ZrPS (P4/nmm) by MACE-MPA-0 (machine-learned potential) → cell volume per atom 17 Å^3/atom
HfAu5 (Cmmm, #65) by r2SCAN → cell volume per atom 18 Å^3/atom